Simulation summary

formula & symmetry & functional & absorption of a small sphere in water (400 to 700 nm) [μm²/μm³] & absorption of a small sphere in water (700 to 1350 nm) [μm²/μm³] \\
\hline
L12 IrMn3 & - & r²SCAN & 11 & 3.3 \\
Al3NiZr & Pnma & r²SCAN & 12 & 4.8 \\